First-principles data

amorphous Ga-Zn oxide (Ga:Zn = 1:5), Zn atom (with a share of the trapped electrons; neighbours O at 2.05, 2.08, 2.18 and 2.42 Å; nearest metal Zn at 2.65 Å; 1.62 Å from the defect) at an O vacancy with one H 2.4 Å away (charge -1; as H on metal; the missing O was bonded to 4 Zn; the metals nearest to the vacant site are Zn at 1.6 Å, Zn at 1.6 Å, Zn at 1.8 Å, Zn at 2.3 Å and Zn at 3.2 Å) by HSE06 on r2SCAN geometries (remark: such values missed their lab check; a learned potential made the glass; the structure isn't a minimum in HSE06; it may ionize in a larger cell; metals trap two of the electrons, and in HSE06 such forms are almost never as stable as charge +1) => ⁶⁷Zn quadrupole coupling constant (C_Q) 20.1 MHz, electric-field-gradient (EFG) asymmetry η 0.12
amorphous 10:1:1 indium-gallium-zinc oxide, Zn atom (neighbours O at 1.93, 1.97, 2.01 and 2.02 Å; nearest metal In at 3.07 Å; 2.23 Å from the defect) at an O vacancy (charge +2; the missing O was bonded to 2 In and 1 Zn; nearest metals Zn at 2.2 Å, In at 2.3 Å, In at 2.9 Å, Ga at 3.0 Å and In at 3.6 Å) by r2SCAN (remark: not checked against measurements; a learned potential made the glass; without the cell's charged background, about 0.2 eV higher per unit of positive charge; with the core hole its sign may differ) => initial-state Zn 1s binding energy relative to the average for zinc in the defect-free film 0.07 eV, defect-induced initial-state shift in the Zn 1s binding energy of the same atom 0.58 eV
hafnon (hafnium silicate), $\mathrm{Co_{i}}$, Δμ$_i$ = 0 for all elements, relative to the elemental phases by r2SCAN with HSE06 band edges (remark: a lower state may be missing; not checked against measurements) => E$_{form}$ (E$_F$ at midgap) 3.23 eV, stable charge state q at midgap E$_F$ 1 e
NH$_2$/NH-bearing β-Si$_3$N$_4$(0001) (6.0 and 6.0 per nm² respectively) after 6.0 exchanges per nm² of NH$_2$ for F, one impact of a neutral 25 eV Ar atom, incidence along the surface normal, impact parameter 0.14 Å with respect to H at height 0.7 Å and 0.53 Å with respect to N at depth 0.2 Å, surface temperature 0 K, depth counted downward from the top host atom by r2SCAN molecular dynamics (remark: the total energy wasn't well conserved; one trajectory, not a mean) => E$_k$(projectile) at t = 1.2 fs 25.03 eV, E$_k$(projectile) at t = 7.1 fs 24.96 eV, E$_k$(projectile) at t = 13 fs 23.99 eV, E$_k$(projectile) at t = 20 fs 17.39 eV, E$_k$(projectile) at t = 27.8 fs 7.86 eV, E$_k$(projectile) at t = 28.5 fs 7.14 eV